First-principles data

With BEEF-vdW on rev-vdW-DF2 geometries, we obtain for an ordered monolayer of the thiol C11H22S (R-SH → RS* + H*, R = undec-10-enyl, H* on a surface anion) on adsorbate-free monoclinic HfO2(001) surface (molecular coverage 3.79 nm⁻², 1 per periodic cell) (remark: not checked against measurements; the surface may rebuild to a lower form) a monolayer formation energy per molecule from the uncoated substrate and the vapor (negative values favorable) of -1.43 eV.